Calculated properties

Calculations on the rhombohedral BaTiF6(10-10)/orthorhombic YF3(101) interface with r2SCAN+rVV10 with HSE06 band edges yield a valence band offset (BaTiF6 relative to YF3) of -0.276 eV and a conduction band offset (BaTiF6 relative to YF3) of -3.95 eV.

With r2SCAN, we obtain for TiTa3C2 (P21/c) (no spin) an E_form of -0.68 eV/atom.